{"formula": "single O adatom on a clean TiN(111) slab terminated by Ti", "xc": "r2SCAN+rVV10", "remark": "not checked against measurements; the program warned about an electronic state; the slab's magnetism may be an artefact", "ΔE_ads from the free atom (negative = exothermic) [eV]": -8.607}
{"formula": "gaseous Nb(NtBu)(NEt2)3⁻", "case": "doublet, anion of: (tert-butylimido)tris(diethylamido)niobium (TBTDEN)", "xc": "ωB97X-D3(BJ)", "lowest Hirshfeld spin population on one diethylamido ligand": 0.04, "highest Hirshfeld spin population on one diethylamido ligand": 0.09}
{"formula": "c-silicon", "case": "nitrogen–carbon defect pair (N_Si–C_Si), charge -1, C3v symmetry, atom: the defect's C, with 3 Si as neighbours", "xc": "DFT (r2SCAN)", "ωE (stiffest axis, all other atoms clamped) [cm⁻¹]": 719, "middle principal Einstein frequency of the atom with the rest of the lattice held fixed [cm⁻¹]": 710, "lowest principal Einstein frequency of the atom with the rest of the lattice held fixed [cm⁻¹]": 333}
{"formula": "polar orthorhombic (Pca21) ZrO2 with La on 3.12% of the cation sites and Ta on 3.12% of the cation sites", "case": "zero stress, single Zr30LaTaO64 SQS, homogeneous polarization switching via the tetragonal phase", "xc": "r2SCAN+rVV10", "remark": "this method missed its lab check; real films switch at far lower fields", "intrinsic switching field from the maximum slope of the energy path, forward [MV/cm]": 10.1, "ideal coercive field from the steepest point of the switching energy profile, backward [MV/cm]": 9.9}
{"formula": "S-site I in free-standing 2H-MoS2 single layer", "xc": "hybrid DFT (HSE06)", "remark": "a charge is only barely stable; such values missed their lab check", "(0/−) thermodynamic transition level above the valence band edge [eV]": 2.21, "(0/−) thermodynamic transition level below the conduction band edge [eV]": 0.02, "vacuum-aligned ε(0/-1) [eV]": -4.17}
{"formula": "RuO(cymene) adsorbed on Ru(10-15)", "case": "cymene: p-cymene", "xc": "rev-vdW-DF2", "remark": "a bond is so stretched that an adsorbate may be little more than its pieces", "shortest bond from adsorbate Ru to surface Ru [Å]": 2.50, "smallest bond length between C of the adsorbate and Ru of the surface [Å]": 2.15, "smallest bond length between O of the adsorbate and Ru of the surface [Å]": 2.07, "longest intra-adsorbate C-C bond length [Å]": 1.54, "length of the Ru–O bond in the adsorbed state [Å]": 2.01}
{"formula": "amorphous In-Ga-Zn-O (In:Ga:Zn = 3:1:1)", "case": "O atom (bonded to 3 Ga; 1.79 Å from the defect) at interstitial H (charge -1; as a hydroxyl; nearest metals Zn at 2.3 Å, Zn at 2.4 Å, Ga at 2.5 Å, Ga at 2.6 Å and In at 2.6 Å)", "xc": "HSE06 on r2SCAN geometries", "remark": "such values missed their lab check; a learned potential made the glass; it may ionize in a larger cell; metals trap two of the electrons, and in HSE06 such forms are almost never as stable as charge +1", "¹⁷O QCC (C_Q) [MHz]": 4.78}
{"formula": "interstitial H near the interface of HfO2 on In-terminated InP(001)", "case": "0.1 Å into the amorphous HfO2 from interface 2, the lower cation-terminated (001) face of InP against HfO2, bonded to 1 O at charge +1, bonded to 1 O at charge -1, Fermi level at the VBM of InP, against H2 molecules", "xc": "hybrid DFT (HSE06)", "remark": "one site in one model; not checked against measurements", "formation energy (q = +1) [eV]": -1.57}
{"formula": "a free-standing (111) film of 2 cation layers cut from monoclinic (P21/c) HfO2", "case": "with 4 H2O taken up on each face per 49 Å² cell", "xc": "LDA on r2SCAN+rVV10 geometries", "remark": "the same calculation in r2SCAN+rVV10 missed its lab check", "surface energy γ (mean of both faces, relative to the crystal and free H2O at 0 K) [J/m^2]": -0.54, "mean H2O uptake energy per molecule, relative to the adsorbate-free film (negative if downhill) [eV]": -1.636}
{"formula": "amorphous In-Ga-Zn-O (In:Ga:Zn = 5:1:3)", "case": "O atom (bonded to 4 In at 2.11 to 2.27 Å), defect-free, melt-quenched sample 2", "xc": "r2SCAN with semicore states", "remark": "such values missed their lab check; a learned potential made the glass", "¹⁷O QCC (C_Q) [MHz]": 0.85}
{"formula": "unsupported ultrathin film of alpha-phase Ga2O3 (corundum, R-3c) consisting of 6 cation layers parallel to (11-20)", "case": "Miller indices referred to a 5.0 × 5.0 × 13.4 Å cell, 4 H2O adsorbed per 39 Å² surface cell on each side", "xc": "r2SCAN+rVV10", "remark": "not checked against measurements; some molecules are loosely bound and turn easily; sensitive to the arrangement of H; the k-mesh can miss a band edge", "bulk-referenced EA on the higher-vacuum-level side of the slab [eV]": 3.84, "electron affinity from the bulk CBM at the surface with the lower vacuum level [eV]": 3.81}
{"formula": "wurtzite gallium nitride", "case": "substitutional manganese on the gallium site (Mn_Ga), defect conc. 1E20/cm³, zero charge, 4 unpaired e⁻", "xc": "PBEsol (partly with r2SCAN force constants) + T-matrix and Boltzmann transport", "remark": "the same calculation in r2SCAN missed its lab check; leaves out scattering by the defect's spin or reorientation; from a small supercell, whose images affect the defect strongly; sensitive to a small gap between the defect's levels", "phonon thermal conductivity normal to the c-axis at 300 K [W/mK]": 135, "lattice thermal conductivity along the c axis at 300 K [W/mK]": 128}
{"formula": "gaseous TaO", "case": "name: tantalum monoxide", "xc": "ωB97M-V//ωB97X-D3(BJ)", "remark": "not checked against measurements", "ionisation energy (vertical) [eV]": 8.11, "ionization energy (adiabatic) [eV]": 8.08}
{"formula": "interstitial H in amorphous In-Ga-Zn oxide (In:Ga:Zn = 2:1:2)", "case": "161-atom sample no. 4, Fermi level at the conduction band minimum, against ½H2", "xc": "HSE06 (relaxed in HSE06)", "remark": "a learned potential made the glass; not checked against measurements; includes a lasting rearrangement of the glass", "defect formation energy at the lowest-energy site (q = -1, OH beside two trapped electrons) [eV]": 0.09}
{"formula": "Ge(100)-(2×1) with one SH and one H per dimer, all SH on the same side of the dimer row", "case": "reaction S-H* + HfCl4 → S-HfCl3* + HCl (first ligand exchange), 1.28 nm² surface cell", "xc": "rev-vdW-DF2//r2SCAN+rVV10", "remark": "r2SCAN+rVV10 missed its lab check on barriers; no saddle was found", "activation energy with respect to the adsorbed reactant [eV]": 0.94, "ΔE‡_overall, largest rise from any state to a subsequent one, desorption step included [eV]": 0.94}
{"formula": "gaseous Ni(OH)(Me-amd)⁺", "case": "quartet, cation of: (N,N'-dimethylacetamidinato)(hydroxo)nickel", "xc": "ωB97X-D3(BJ)", "remark": "a ground state's spin is unsure", "zero-point energy [eV]": 3.894}